First-principles data

Formula & Symmetry & Case & Functional & Remark & Result \\
\hline
Ba$_{2}$SnPbO$_{6}$ & Fm$\bar{3}$m & - & sX-LDA & - & V/N 14 Å3/atom \\
Mg3CuS3Se & Cm & - & r²SCAN & - & ⟨d$_{NN}$⟩ (Cu site, 4-fold coordination) 2.349 angstrom \\
Mg$_{4}$SnSSe$_{4}$ & R3m & - & PBEsol & - & density ρ 4.456 g cm⁻³; mean nearest-neighbour distance 2.725 angstrom; lattice parameter along the a axis 3.889 angstrom; c 48.12 angstrom; ⟨d$_{NN}$⟩ (Mg site, 6-fold coordination) 2.724 angstrom \\
RbPbTlBr$_{6}$ & P312 & under biaxial strain of -0.75% in the (11$\bar{2}$0) plane & PBEsol & - & V/N 39 Å3/atom \\
NaLiZnSnSe$_{4}$ & Pc & - & LDA & - & calculated band-gap energy 1.4 eV \\
La2Rh3Ni & R-3m & - & mBEEF & - & formation enthalpy -0.7 eV/atom \\
Pb$_{2}$SbAsO$_{4}$I$_{2}$ & Amm2 & - & MACE-MPA-0+D3(BJ) (machine-learned potential) & - & B$_{0}$ 51 GPa \\
Hf$_{2}$TiSe$_{6}$ & P$\bar{3}$m1 & - & HSE06+D3(BJ) & - & calculated direct band gap 0.661 eV \\
NbTiSi$_{2}$ & Pmn2$_{1}$ & - & rMS-RPBEl & - & electronic density of states near the Fermi level (within about 0.2 eV) 0.502 states/eV per atom \\
Ba$_{3}$Hf$_{3}$Sb$_{2}$P$_{4}$ & P$\bar{1}$ & - & r2SCAN+SOC & - & electronic density of states near the Fermi level (within about 0.4 eV) 0.205 states/eV per atom \\
V$_{2}$Ir$_{3}$Al & P4/mmm & - & HSE06 & doubtful: it includes the strain energy of another functional's geometry & formation enthalpy -0.8 eV/atom \\
Ge4S2SeTe & P4mm & - & LAK & - & formation enthalpy 0.0 eV/atom \\
Sr$_{2}$MgB$_{2}$S$_{6}$ & C2/m & - & r²SCAN & - & density ρ 2.951 g cm⁻³; mean nearest-neighbour distance 2.101 angstrom; lattice parameter along the a axis 11.11 angstrom; lattice constant b 6.367 angstrom; c 7.459 angstrom; ∠(a, c) of the conventional cell 118.1 deg \\
KSnBrI2 & P21/m & - & optB88-vdW & - & calculated direct band gap 2.279 eV \\
NaScTi$_{2}$O$_{6}$ & R3 & - & PBEsol+U & doubtful & effective mass of electrons 1.71 m₀ \\
AgCu2AsTe4 & I-42m & - & MS-B86bl & - & electronic density of states near the Fermi level (within about 0.2 eV) 0.240 states/eV per atom \\
Hg3BiClI2 & Pm & - & HSE06 & - & formation enthalpy -0.4 eV/atom \\
TaNbMoMn & Imm2 & - & LDA & - & electronic density of states near the Fermi level (within about 0.4 eV) 0.668 states/eV per atom \\
GaAl$_{2}$BAs$_{4}$ & P3m1 & in the GaAl$_{2}$BP$_{4}$ lattice & r2SCAN50 & - & calculated direct band gap 3.275 eV \\
ordered PtTa$_{0.75}$Nb$_{0.25}$ & I4/mmm & - & HSE06 & - & electronic density of states near the Fermi level (within about 0.2 eV) 0.384 states/eV per atom \\
Ti$_{4}$AsSiN$_{2}$ & P$\bar{6}$m2 & in the Ti$_{4}$AuSiN$_{2}$ lattice & r²SCAN & - & ρ(300 K) 31 uOhm cm \\
NaRuF6 & R-3 & - & PBEsol & doubtful: it relaxed to a cell whose proportions differ from the given one's by over 8% & V/N 17 Å3/atom \\
CsRbSn2F6 & Amm2 & - & PET-MAD-S 1.6 (machine-learned potential) & - & formation enthalpy -2.7 eV/atom \\
Fe5Ga & C2/m & +1.6% uniaxial strain along [010] & HSE06 & - & V/N 13 Å3/atom \\